Compound  System  Method  Remark  Substitution energy [eV]
epsilon-indium monoselenide  Ru_Se (site 1 of 2), 1 of 16 replaced  r2SCAN+rVV10  doubtful: the run may have ended in a false, metastable or unconverged electronic or spin state  4.50